{"formula": "Ni1 Ru1 Sb4", "sg": "P2/m", "xc": "r²SCAN", "worst-axis ρ0λ [×10⁻¹⁶ Ω m²]": 68.4}
{"formula": "HfZr2Pd4P4", "sg": "Pm", "xc": "r²SCAN", "imaginary part of the interband dielectric function at 0.5 eV": 17, "imaginary part of the interband dielectric function at 0.75 eV": 22, "imaginary part of the interband dielectric function at 1 eV": 25, "imaginary part of the interband dielectric function at 1.25 eV": 23, "imaginary part of the interband dielectric function at 1.5 eV": 24, "imaginary part of the interband dielectric function at 2 eV": 22}
{"formula": "Al4 Ni1 Rh1 Sc2", "sg": "Amm2", "xc": "r²SCAN", "imaginary part of the interband dielectric function at 3 eV": 12, "imaginary part of the interband dielectric function at 5 eV": 10}
{"formula": "Mg1 O1 Y3", "sg": "Pm-3m", "xc": "r²SCAN", "real relative permittivity (n² − k²) at 633 nm": 4.6, "dielectric loss factor ε″ at 633 nm wavelength": 16}